Calculated properties

DFT-PBEsol predicts that orthorhombic MgSc2In (Pmmm) has an electrical resistivity at 300 K of 31.7 uOhm cm.

DFT (r2SCAN) predicts that orthorhombic W2Cr3Mo (Amm2) has a N(E) within ~0.2 eV of EF of 0.578 states/eV per atom.

DFT-PBEsol gives monoclinic K4H2O2BrCl (Pm) a formation energy from the elements of -1.59 eV/atom.

hybrid DFT (HSE06) gives rhombohedral NaRhF6 (R-3) a computed band gap of 1.88 eV.